First-principles data

compound	space group	case	functional	remark	result
rock-salt PbSe	Fm-3m	P interstitial (P_i)	r2SCAN+rVV10	this charge state isn't settled	Bader charge of the P atom in charge state +3 0.28 e; Bader charge of the P atom in charge state 0 -0.33 e; Bader charge of the P atom in charge state -1 -0.46 e
ordered Mg0.25Zn0.75Se	P-43m	P dopant on a Mg site (PMg), ordered alloy	r2SCAN	-	Bader charge of the P atom in charge state +3 0.52 e; Bader charge of the P atom in charge state +2 0.48 e; Bader charge of the P atom in charge state +1 0.48 e; Bader charge of the P atom in charge state 0 0.30 e; Bader charge of the P atom in charge state -1 0.06 e
galena (PbS)	Fm-3m	P on S's site	r2SCAN+rVV10	-	Bader charge of the P atom in charge state -1 -1.11 e